clean GaP(110), reaction InCl(g) → InCl* (adsorption of a growth species), 1.25 nm² cell by HSE06-D3(BJ)//r2SCAN+rVV10 (remark: not checked against measurements) -> adsorption energy (negative if bound) -1.38 eV
wurtzite AlN with La on 8.33% of the cation sites, (0001) film at -2% biaxial strain, one quasi-random Al44La4N48 cell by DFT-LDA (remark: the same calculation in r2SCAN+rVV10 missed its lab check) -> electromechanical coupling factor kt² 4.4 %
monoclinic hafnium oxide, substitutional lanthanum impurity at the hafnium site, charge +1, spin 1, about C1 symmetry, nucleus: Hf with 7 O at 2.00 to 2.31 Å, 2.11 Å from the atom with the most spin by r2SCAN on HSE06 geometries (remark: a lower, rearranged state exists) -> ∫(ρ↑ − ρ↓) dV over the atom's Voronoi cell -0.012 electrons
single interstitial B atom in a-Ta50Si20N30, inserted into the largest voids, then relaxed, average over sites by r2SCAN meta-GGA (remark: a learned potential made the glass) -> electrons lost by B at the lowest-barrier hop's transition state (Bader analysis) -0.86 e, Bader atomic volume of B at the saddle point of the lowest-barrier jump 11.0 Å^3, magnetic moment of B at the easiest hop's saddle 0.0 Bohr magnetons, nearest-neighbor distance of B at the saddle point of the lowest-barrier hop 1.74 Å
amorphous SiO2 with 4.1 Si-CH3 groups/nm², C atom (in a molecule with no bond to the surface; bonded to 2 H, N and C; one of 4 alike) of intact adsorbed Zr(NEtMe)4, areal coverage of 0.69 per square nanometer by PBEsol ΔSCF on r2SCAN+rVV10 geometries (remark: its lab check passed, but had no case like this; one small patch, and a learned potential made the glass) -> C 1s BE (vs. E_vac of the adsorbate-free surface, one-point calibration to experiment) 290.00 eV
the Σ7 (0001) twist grain boundary in hcp Re by r2SCAN meta-GGA -> minimum Re-Re distance 2.55 Å
a-InGaZnO (In:Ga:Zn = 2:2:1), O atom (bonded to 2 Ga and 1 Zn at 1.81 to 1.99 Å), pristine, quenched model 8 by LAK on r2SCAN geometries (remark: such values missed their lab check; a learned potential made the glass) -> C_Q(¹⁷O) 4.67 MHz
B- and P-doped silica glass with B:P:Si = 3:2:14 (simulated as Si28B6P4O75), one H2O molecule by transition-state theory on r2SCAN on r2SCAN+rVV10 geometries (remark: not checked against measurements; the glass is a bond-switching model; may hold only below about 10^2 Pa; uncertain by an order of magnitude or more; a real film may be far more permeable; in some cells a lower path may be missing) -> log10 permeability in mol/(m s Pa) at 25 °C (dilute-gas limit, median of 5 cells) -20.3
a-InGaZnO (In:Ga:Zn = 3:1:2), In atom (with a share of the trapped electrons; neighbours O at 2.10, 2.24 and 2.34 Å; nearest metal Zn at 2.96 Å; 3.68 Å from the defect) at interstitial H (charge -1; as a hydroxyl; nearest metals Zn at 2.4 Å, Zn at 2.4 Å, In at 2.6 Å, In at 2.7 Å and In at 2.9 Å) by r2SCAN meta-GGA (remark: a learned potential made the glass; the structure isn't a minimum in HSE06; it may ionize in a larger cell; metals trap two of the electrons, and in HSE06 such forms are almost never as stable as charge +1; includes a lasting rearrangement of the glass) -> gain ΔN_s in sphere-integrated s-state occupation, referenced to the same atom in the defect-free system 0.19
one molybdenum atom on a free-standing graphene sheet with a double-vacancy defect by RPBE on r2SCAN+rVV10 geometries (remark: the same calculation in r2SCAN+rVV10 missed its lab check) -> E_ads at the most favorable site, referenced to the isolated atom, positive for binding 5.63 eV, E_TS − E_free atom for penetration through the sheet -3.77 eV, lowest-energy-site energy with respect to an adatom on the pristine monolayer -5.81 eV, energy relative to an adatom on the pristine sheet at the transition state for passing through -3.94 eV
pair of neutral Sc and Sr atoms in vacuum, lowest-energy state found, with respect to the isolated atoms by scalar-relativistic PBE0 (remark: not checked against measurements) -> V(r = 2 Å) 3.583 eV, V(r = 2.2 Å) 1.970 eV, V(r = 2.4 Å) 1.172 eV, V(r = 2.6 Å) 0.538 eV, V(r = 2.8 Å) 0.127 eV, V(r = 3 Å) -0.071 eV
β-Si3N4 (space group P63/m), Au on Si's site, net spin 2 μB at charge +1 and 1 μB at charge 0 by HSE06 + one-dimensional multiphonon theory (remark: the spin is unsure; such values missed their lab check badly, and real capture can be far faster) -> hole capture cross section by direct multiphonon emission at 300 K for the defect in charge state 0 5e-15 cm², hole capture cross section by direct multiphonon emission at 150 K for the defect in charge state 0 7.4e-15 cm², hole capture cross section by direct multiphonon emission at 450 K for the defect in charge state 0 3.7e-15 cm², direct multiphonon rate coefficient for hole capture at T = 300 K into the defect with initial charge q = 0 5.7e-08 cm³/s, activation energy of the hole capture cross section near 300 K for charge state 0 -0.02 eV
reaction acac* → CH3C(CH)O* + CH3CO* on Mo(110), acac: acetylacetonate by RPBE//rev-vdW-DF2 (remark: not checked against measurements) -> reaction energy with each species adsorbed separately -0.47 eV
amorphous In-Zn-O with In:Zn = 1:5, Zn atom (bonded to 4 O; 1.91 Å from the defect) at an O vacancy holding one H (charge +1; as H on metal; the missing O was bonded to 4 Zn; nearest metals Zn at 1.9 Å, Zn at 2.0 Å, Zn at 2.0 Å, Zn at 2.8 Å and Zn at 3.1 Å) by HSE06 on r2SCAN geometries (remark: such values missed their lab check; a learned potential made the glass; the sign means little, as η is near 1) -> C_Q (e²qQ/h) of ⁶⁷Zn 15.6 MHz
pair of neutral N and O atoms in vacuum, lowest electronic state found, classical scattering, repulsive part of the potential, vs. center-of-mass energy by scalar-relativistic PBE0 (remark: not checked against measurements) -> σ_MT(E = 100 eV) 1.14 Å², σ_MT(E = 300 eV) 0.656 Å², σ_MT(E = 1000 eV) 0.264 Å², σ_MT(E = 3000 eV) 0.0883 Å²
hydroxylated ZrO2(-111) in the monoclinic phase, with 4.5 bridging OH/nm², tetrakis(dimethylamido)hafnium adsorbed on a full inhibitor layer of (dimethylamino)trimethylsilane (bound by SiMe3(NMe2) + H* → SiC3H9* + C2H7N; 3.0 per nm²), A = 1.33 nm² per cell by r2SCAN+rVV10 (remark: not checked against measurements) -> non-dissociative adsorption energy (negative if bound) -0.70 eV
rock salt zirconium nitride (space group Fm-3m) by rev-vdW-DF2 (remark: not checked against measurements) -> Δ_fG at T = 200 °C, harmonic, referenced to Zr(s) + N2(g) at p(N2) = 1 bar -1.690 eV atom⁻¹, Δ_fG at T = 300 °C, harmonic, referenced to Zr(s) + N2(g) at p(N2) = 1 bar -1.642 eV atom⁻¹, Δ_fG at T = 400 °C, harmonic, referenced to Zr(s) + N2(g) at p(N2) = 1 bar -1.594 eV atom⁻¹
gaseous Cu(acac)(CNMe), name: (acetylacetonato)(methyl isocyanide)copper by B2GP-PLYP-D3(BJ)//ωB97X-D3(BJ) (remark: not checked against measurements; the ion is at best metastable; a dipole-bound anion wouldn't show in this basis) -> adiabatic electron affinity (EA_a) -0.16 eV
C at the Mo(110)/β-Si3N4(0001) coincidence interface, A = 1.05 nm² per solute, coincidence lattice of 15:2 surface meshes, azimuthal rotation 19.5°, Si3N4 strained by 3.6% and 1.5% by DFT (PBEsol) (remark: the same calculation in r2SCAN missed its lab check; an idealized interface, with no sites tried inside the Si3N4; the fracture surfaces are metastable) -> Rice-Wang change in cleavage work per impurity atom (negative when embrittling), impurity left on the Mo side of the cleaved interface 0.12 eV
bare TiN (100) substrate, surface Ti atom (bonded to 5 N, and to C of the adsorbate; 0.1 Å below the adsorbate-free surface's top heavy atom; one of 2 alike) beside intact adsorbed benzaldehyde, areal coverage of 0.86 per square nanometer by RPBE ΔSCF on r2SCAN+rVV10 geometries (remark: its lab check passed, but had no case like this; its calibration, in a metal, may not carry over) -> Ti 2p3/2 binding energy (referenced to the Fermi level, calibrated to one measured line) 454.87 eV
gas-phase dissociative ionization e⁻ + ZrCpH → ZrH⁺ + Cp + 2 e⁻ by B2GP-PLYP-D3(BJ)//ωB97X-D3(BJ) (remark: not checked against measurements) -> minimum energy thermochemically required for the reaction at 0 K 11.46 eV
(2×1)-reconstructed Si(100) surface with each dimer capped by one OH and one H and all OH on the same side of the row, band of the umbrella of CH3 bonded to Si (3 modes per cell) at the reacting site after the step O-H* + SiMe3(NMe2) → O-SiMe3* + HNMe2, in-plane cell area of 1.2 nm² by rev-vdW-DF2 (remark: not checked against measurements; the product may have lower forms) -> integrated IR absorption intensity per cell, polarised along the surface normal 16 km/mol
an O vacancy in amorphous InGaZnO4 of low density (5.24 g/cm³), 168-atom sample no. 5 by DD-PBE0 (remark: a learned potential made the glass; not checked against measurements; corrected for the glass's own relaxation) -> (+2/0) charge transition level below the conduction band minimum, between the most stable site of each charge state 0.28 eV
reaction ZrCp2* → Zr(Cp)* + (Cp)* on Si-terminated ZrSi2(021) (axes c < a < b) by rev-vdW-DF2 (remark: this method missed its lab check; DFT didn't follow the whole path) -> reaction barrier measured from the adsorbed reactant 1.26 eV
CsCl-type MgAu by PBEsol + Boltzmann transport (remark: the same calculation in r2SCAN missed its lab check) -> electron mean free path at 295 K, ρλ/ρ_ph 15.6 nm, current-weighted electron mean free path at 295 K 16.9 nm
the gas-phase reaction Ti(nBu)Cl3 → TiCl3 + nBu by a collision-limit estimate on CCSD(T)//PBE0-D3(BJ) (remark: not checked against measurements) -> common logarithm of an upper bound on the high-pressure-limit rate constant in s⁻¹ at 200 °C -5.0, common logarithm of an upper bound on the high-pressure-limit rate constant in s⁻¹ at 300 °C -0.7, common logarithm of an upper bound on the high-pressure-limit rate constant in s⁻¹ at 400 °C 2.3
[Co(H2PO4)2(H2O)4] (solvent: water), octahedral, quartet, ligand bound by 2 phosphoryl O, protonated at phosphoryl O ×4; ligand, in any protonation state: phosphate by ωB97M-V/SMD//B3LYP-D4 with no outer waters -> IAO charge on Co 1.42 e, average IAO charge per H2PO4 ligand -0.82 e, IAO charge per coordinated H2O (avg.) 0.06 e, most positive IAO partial charge among the hydrogen atoms 0.439 e, spin density condensed to the cobalt atom 2.80
gas-phase ion-pair formation e⁻ + Zr(vinyl)Cl3 → Zr(vinyl)Cl2⁺ + Cl⁻ + e⁻ by ωB97M-V//ωB97X-D3(BJ) (remark: not checked against measurements) -> minimum energy thermochemically required for the reaction at 0 K 8.35 eV
a-InGaZnO (In:Ga:Zn = 4:2:3), O atom (bonded to 2 In, 1 Ga and 1 Zn at 1.98 to 2.21 Å), pristine, quenched model 4 by HSE06 on r2SCAN geometries (remark: such values missed their lab check; a learned potential made the glass) -> C_Q(¹⁷O) 1.85 MHz
Al-substituted SiGe (F-43m, 3.7% Al occupancy on the Ge site, 8.7×10²⁰ cm⁻³), ordered alloy, neutral dopants in a periodic supercell, undoped r2SCAN lattice parameters, without SOC by LAK on r2SCAN geometries (remark: the same calculation in HSE06 missed its lab check) -> computed bandgap shift of the undoped host with the same number of holes and a uniform compensating background 0.018 eV, hole effective mass from the plasma frequency (undoped host in jellium, same p) 0.343 m0, unscreened plasma energy of the pristine host with as many holes and a uniform compensating background charge 1.87 eV
a-InGaZnO (In:Ga:Zn = 1:2:1), O atom (neighbours Ga at 1.88 Å (which has 4 O), Zn at 2.03 Å (4 O), Zn at 2.05 Å (4 O); 3.58 Å from the defect) at an O vacancy (charge +2; the missing O was bonded to 1 In and 2 Ga; nearest metals In at 1.8 Å, Ga at 2.1 Å, Ga at 2.9 Å, Zn at 3.2 Å and Ga at 3.3 Å) by r2SCAN ΔSCF (remark: not checked against measurements; a learned potential made the glass; without the cell's charged background, about 0.2 eV higher per unit of positive charge) -> O 1s BE shift vs. mean O BE of the defect-free film 0.54 eV
reaction Al(C2H5)(MeCp)* → Al(C2H5)* + (MeCp)* on Al/Sc-terminated Al3Sc(111) by r2SCAN+rVV10//rev-vdW-DF2 (remark: the same calculation in rev-vdW-DF2 missed its lab check) -> reaction barrier measured from the adsorbed reactant 0.03 eV